Computed values

Q: What does r2SCAN+rVV10//rev-vdW-DF2 give for Ru(CO)5 adsorbed on Ru(0001) precovered with 7.5 H per nm² (1.59 nm² cell) (remark: the same calculation in rev-vdW-DF2 missed its lab check on clean surfaces; a ligand is bound by another atom than usual; it may split as it lands; an adsorbed state may be short-lived)?
A: The adsorption energy penalty vs. the clean surface (positive = weaker binding) is 0.23 eV.